1. CuNiCo₃O₈ [Cm], element: Li: derived from the filling of voids (a learned potential's choice of filling) theoretical specific capacity for lithium insertion 62 mAh/g
2. NiRhF6 [R-3]: r²SCAN+U theoretical specific capacity for lithium insertion 95 mAh/g, V_avg for Li intercalation 4.80 V
3. Mn₃CrO₈ [C2/m]: r²SCAN+U theoretical specific capacity for lithium insertion 76 mAh/g, V_avg for Li intercalation 2.86 V
4. Cr₂O₃(AsO₄) [P1]: r²SCAN+U theoretical specific capacity for lithium insertion 90 mAh/g, V_avg for Li intercalation 3.58 V
5. SrMnIrO₆ [P312], element: Li: derived from the filling of voids (a learned potential's choice of filling) theoretical specific capacity for lithium insertion 61 mAh/g
6. CoF4 [P-1], element: Li: derived from the filling of voids (a learned potential's choice of filling) theoretical specific capacity for lithium insertion 65 mAh/g
7. MgFeF₆ [C2]: r²SCAN+U theoretical specific capacity for lithium insertion 133 mAh/g, V_avg for Li intercalation 6.67 V
8. CuNi₄O₈ [C2/m]: r²SCAN+U theoretical specific capacity for lithium insertion 62 mAh/g, V_avg for Li intercalation 4.28 V
9. Co₂OF₃ [Imma]: r²SCAN+U theoretical specific capacity for lithium insertion 69 mAh/g, V_avg for Li intercalation 3.46 V
10. ZnNiCo₃O₈ [R3m], element: Li: derived from the filling of voids (a learned potential's choice of filling) theoretical specific capacity for lithium insertion 61 mAh/g
11. MgMn₃CrO₈ [Cm]: derived from the filling of voids (a learned potential's choice of filling) theoretical specific capacity for lithium insertion 71 mAh/g
12. trisodium orthovanadate [Pmn2₁]: DFT-r2SCAN theoretical specific capacity for lithium insertion 140 mAh/g, V_avg for Li intercalation 0.45 V, strain ε_max after filling with Li 21.2 %
13. CuInF6 [P-31c]: DFT-r2SCAN theoretical specific capacity for lithium insertion 90 mAh/g, V_avg for Li intercalation 5.35 V
14. GdMoO₄Cl [C2/m]: DFT-r2SCAN theoretical specific capacity for lithium insertion 75 mAh/g, V_avg for Li intercalation 1.59 V, strain ε_max after filling with Li 6.7 %
15. cobaltous chromate [Cmcm]: r²SCAN+U theoretical specific capacity for lithium insertion 147 mAh/g, V_avg for Li intercalation 2.99 V
16. CuFeO₃ [R-3]: r²SCAN+U theoretical specific capacity for lithium insertion 78 mAh/g, V_avg for Li intercalation 2.51 V
17. LiLaTi₂O₆ [Pmmm], element: Li: derived from the filling of voids (a learned potential's choice of filling) theoretical specific capacity for lithium insertion 78 mAh/g
18. R-manganese(IV) oxide: r²SCAN+U theoretical specific capacity for lithium insertion 148 mAh/g, V_avg for Li intercalation 3.27 V
19. BiCrO₄ [I4₁/amd]: DFT-r2SCAN theoretical specific capacity for lithium insertion 81 mAh/g, V_avg for Li intercalation 2.52 V
20. PbNiCo₃O₈ [C2/m]: derived from the filling of voids (a learned potential's choice of filling) theoretical specific capacity for lithium insertion 46 mAh/g
21. CuNiMn₃O₈ [R3m], element: Li: derived from the filling of voids (a learned potential's choice of filling) theoretical specific capacity for lithium insertion 64 mAh/g
22. BaNi₄O₈ [R-3m]: r²SCAN+U theoretical specific capacity for lithium insertion 104 mAh/g, V_avg for Li intercalation 2.83 V
23. NpNiGa5 [P4/mmm]: derived from the filling of voids (a learned potential's choice of filling) theoretical specific capacity for lithium insertion 41 mAh/g
24. MnGeF₈ [C2/c]: r²SCAN+U theoretical specific capacity for lithium insertion 94 mAh/g, V_avg for Li intercalation 5.68 V
25. SrNi₄O₈ [R-3m]: r²SCAN+U theoretical specific capacity for lithium insertion 115 mAh/g, V_avg for Li intercalation 3.14 V
26. MnF3 [C2221], element: Li: derived from the filling of voids (a learned potential's choice of filling) theoretical specific capacity for lithium insertion 116 mAh/g
27. GdCrO4 [I41/amd]: r²SCAN+U theoretical specific capacity for lithium insertion 96 mAh/g, V_avg for Li intercalation 2.49 V